## LaIn₃ (Pm3̄m)
PW91 results
ΔH_f: -0.49 eV/atom
measured: formation enthalpy = -0.5414 eV/atom (AuCu3 type, 298 K, DTA)

## germanium monoselenide (GeSe), ultrathin sheet, strained -2% along both in-plane axes
GGA-PBEsol results
E_strained − E_unstrained: 8.775 meV per atom
average in-plane stress (tensile positive): -1.729 N/m

## Ti2SiGe3 (Pc)
GGA-PBEsol results
electronic density of states near the Fermi level (within about 0.4 eV): 0.355 states/eV per atom
energy relative to the ordered C2 structure: -3.453 meV per atom

## CuPt-ordered In₀.₅Ga₀.₅As, under biaxial strain of +1.5% in the (0001) plane
PET-OMat-S (machine-learned potential) results
E_strained − E_unstrained: 4.251 meV per atom
mean biaxial stress (tension positive): 1.653 GPa

## Al3GaSb2As2 (Fmm2), +1.6% biaxial strain in the (001) plane, other dimensions held
LAK results
conduction-band effective mass: 0.17 mₑ

## copper indium selenophosphate (CuInP₂Se₆), ultrathin sheet, uniaxial strain ε_xx = -2%, x ∥ shortest lattice vector
GGA-PBEsol results
remark: doubtful: the cell may not be fully relaxed
hole eff. mass (directional harmonic avg.): 0.488 mₑ
E_strained − E_unstrained: 2.412 meV per atom
uniaxial stress (tension positive): -1.131 N/m

## ordered PtGe₀.₅Si₀.₅ (Pmn2₁), at 10 gigapascals
GGA-PBEsol results
cell volume per atom: 14.8 A^3/atom

## BaB2ZrO6 (R-3)
GW (G₀W₀@PBE) results
calculated band gap: 6.65 eV

## ordered PbGe₀.₅Si₂.₅ (Cmm2)
GGA-PBE results
electronic density of states near the Fermi level (within about 0.2 eV): 0.070 states/eV per atom

## ordered Hf₀.₅Ti₀.₅O₂ (Pmc2₁), +1.5% (100) biaxial strain, out-of-plane dimension fixed
HSE results
calculated minimum direct band gap: 4.477 eV

## tetragonal Nb₅Ge₃, under biaxial strain of -4.5% in the (110) plane
CHGNet 0.3.0 (machine-learned potential) results
cell volume per atom: 16.6 A^3/atom

## Sn₂PtS₃Se₃ (Cm), under biaxial strain of +2.4% in the (001) plane
r²SCAN+rVV10 results
cell volume per atom: 23.6 A^3/atom

## CsNa₂CuSe₂ (P4mm)
PET-MAD-S 1.6+D3(BJ) (machine-learned potential) results
ΔH_f: -0.70 eV/atom

## ordered Hf₀.₇₅Zr₀.₂₅O₂ (P4̄m2), ε_[100] = +0.5%, uniaxial
GGA-PBE results
remark: doubtful: the differences between the cells may be largely numerical noise or rounding
conduction-band effective mass: 1.04 mₑ

## ordered In₀.₅AlGa₀.₅Se₃, ultrathin sheet, strained +1.2% along both in-plane axes
PBE+D3(BJ) results
remark: doubtful
EA: 5.31 eV

## MgTiO3 (C2/m), +2% biaxial strain in the (001) plane
GGA-PBE results
calculated minimum direct band gap: 2.850 eV
measured: unstrained MgTiO3 (geikielite, R-3): band gap = 3.7 eV

## ordered MgS₀.₄Se₀.₆ (I4̄m2)
PET-OMat-S (machine-learned potential) results
minimum optical phonon frequency ω_min at the Γ point (imaginary modes negative): 54.95 cm⁻¹

## AgIn₄AuSn₄ (C2)
GGA-PBE results
electronic density of states near the Fermi level (within about 0.2 eV): 0.434 states/eV per atom

## PbLa2ZrO6 (I-42m)
GGA-PBEsol results
cell volume per atom: 16.3 A^3/atom

## NbAg (P4/nmm)
MS2 results
electronic density of states near the Fermi level (within about 0.2 eV): 0.769 states/eV per atom
average electron speed at the Fermi level: 4.101 10⁵ m/s

## antimony selenoiodide (SbSeI) (Pnma), ε_[100] = +1%, uniaxial
r²SCAN+D3(BJ) results
calculated band gap: 1.60 eV
measured: unstrained SbSeI (Pnma): optical gap = 1.63 eV (optical absorption)

## BePbSSe (R3m)
GGA-PBEsol results
ρ: 5.615 g/cm^3
mean nearest-neighbour (NN) spacing: 2.409 Å
lattice constant a: 3.621 Å
cell parameter along the c axis: 25.57 Å
average nearest-neighbor distance at the 6-coordinate Be site: 2.858 Å

## indium(III) nitride (InN)
AM05 results
minimum optical phonon frequency ω_min at the Γ point (imaginary modes negative): 84.77 cm⁻¹

## ordered Sn₀.₂₅Ge₀.₃₇₅Si₀.₃₇₅ (Cm)
PET-MAD-S 1.6 (machine-learned potential) results
bulk modulus K: 64 GPa

## magnesia (MgO) (F4̄3m)
HSE results
calculated minimum direct band gap: 5.231 eV
measured: MgO (Fm-3m): band gap = 7.7 eV (direct, optical)

## TiNbCo₄ (F4̄3m)
DFT-LDA results
electronic density of states near the Fermi level (within about 0.2 eV): 1.525 states/eV per atom
maximum site-projected spin moment: 0.000 μB

## LiMn₂Te₄ (Fd3̄m)
GGA-PBE results
electronic density of states near the Fermi level (within about 0.4 eV): 0.503 states/eV per atom
spin polarization ratio near the Fermi energy: 43.91 %
maximum site-projected spin moment: 3.545 μB

## GST124 (GeSb₂Te₄), ultrathin sheet
GGA-PBEsol results
lattice constant a: 4.191 Å
mean nearest-neighbour (NN) spacing: 2.947 Å
distance between the outermost atomic planes: 10.92 Å

## ordered Zr₀.₅Ti₀.₅OS (Cmmm)
MACE-MPA-0 (machine-learned potential) results
remark: without LO-TO splitting
ω_max(Γ): 578 cm⁻¹

## anatase TiO2 (I41/amd), -2% uniaxial strain along [001]
GFN1-xTB (tight binding) results
E_strained − E_unstrained: 0.932 meV per atom
uniaxial normal stress (compression negative): -1.489 GPa

## ordered Cd₀.₄Hg₀.₂Zn₀.₄S (Cm), ε_[010] = +1%, uniaxial
GGA-PBE results
longest Zn–neighbour distance in the first coordination sphere: 2.408 Å
mean strain normal to the load axis: -0.318 %

## GaAlO₃ (Cm)
LAK results
conduction-band effective mass: 0.34 mₑ